Formula & Space group & Case & Functional & Remark & Result \\
\hline
orthorhombic lanthanum yttrium oxide & Pnma, #62 & hole self-trapping & r2SCAN & - & trapping energy 0.43 eV; trap level above the valence band edge 1.52 eV; lattice deformation energy 1.02 eV; barrier height for site-to-site hopping 0.13 eV \\
RbBr (rubidium bromide) & - & neutral point defect V_Br, rock-salt, charge state 0, unpaired electrons: 1 & RPA+ on r2SCAN's orbitals & this method missed its lab check & formation energy with respect to 1/2 Br2 in the gas phase 4.55 eV \\
wurtzite gallium nitride & P6_3mc, #186 & point defect Se_N & DD-RSH-CAM & further charges may be stable & (+/0) level relative to the valence band maximum 3.60 eV; (+/0) level's depth below the conduction band minimum 0.03 eV \\
K6Na3AlSb4(0001) & P6_3/mmc, #194 & outermost layer half a layer of K, subsurface Sb, from the bulk band edges & r2SCAN+rVV10 & - & E_vac − E_VBM 2.75 eV \\
LaErS3(100) & P2_1/m, #11 & outermost layer S, subsurface Er (out of ErS), S (out of ErS) and LaS & r2SCAN & 4f levels left out & occupied surface-state energy referenced to the valence band top 0.41 eV; azimuthally averaged tensile surface stress 0.3 N/m \\
Nb6RhPd(111) & Pm-3, #200 & outermost layer half a layer of Pd, subsurface 3 Nb & r2SCAN & - & vertical relaxation of surface palladium (negative towards the centre of the slab) -0.32 Å \\
Ba2ScInS5(100) & Cmc2_1, #36 & outermost layer Ba2ScInS5, subsurface Ba2ScInS5, from the bulk band edges & HSE06 & - & electron affinity χ 2.64 eV \\
VS (vanadium monosulfide) & P6_3/mmc, #194 & (11-20)-oriented surface, outermost layer S, subsurface V, from the bulk band edges & HSE06 & - & electron affinity χ 3.01 eV \\
Ba2V3O9 & P21 & (100) surface, ending in O (out of 3 O) over 2 O (out of 3 O) and V, from the bulk band edges & r2SCAN & - & E_vac − E_VBM 6.44 eV \\
beta-La2WO6 & P2_12_12_1, #19 & point defect La_W, site 4a at 0.04 0.38 0.13 & r2SCAN with HSE06 band edges & further charges may be stable & (3+/2+) level relative to the valence band maximum 1.25 eV; (3+/2+) level's depth below the conduction band minimum 3.50 eV; (2+/+) level relative to the valence band maximum 1.45 eV; (2+/+) level's depth below the conduction band minimum 3.29 eV; (+/−) level relative to the valence band maximum 1.66 eV; (+/−) level's depth below the conduction band minimum 3.09 eV \\
Pa3Rh3Sb4 & I-43d & Sb vacancy & r2SCAN with HSE06 band edges & - & E_ZPL (electron capture, initial charge +2) 0.53 eV; Franck-Condon shift d_FC for capture of an electron by a center of charge +2 0.07 eV; emission peak energy for radiative electron capture in charge state +2 0.45 eV; free-to-bound emission linewidth at 300 K (electron capture in charge state +2) 0.15 eV \\
ordered Ga0.25Al0.75N & Pmn2_1, #31 & point defect Ga_Al, site 4b at 0.25 0.33 0.5, in the growth that favours it most & r2SCAN with HSE06 band edges & - & energy of defect formation with the Fermi level at the gap centre 0.10 eV \\
BaHfSi3O9 & P-6c2 & Ba vacancy & DD-RSH-CAM & further charges may be stable & (−/2−) level relative to the valence band maximum 2.77 eV; (−/2−) level's depth below the conduction band minimum 6.06 eV \\
MnSb2F12 & P-1, #2 & - & HSE06 & - & calculated monolayer band gap 4.88 eV \\
Cs2LiAl3F12 & R-3m, #166 & - & r2SCAN with HSE06 band edges & only lower bounds & p-type doping limit above the VBM 0.94 eV \\
Sn0.857Cr0.143Se2 & P-3m1 & random alloy & r2SCAN+rVV10 & - & energy of mixing 16.7 meV/atom; symmetric Margules parameter W 0.408 eV per shared site; net spin magnetic moment per atom 0.13 μB per atom; mass density 5.89 g/cm^3; volume expansion relative to Vegard's rule -1.2 % \\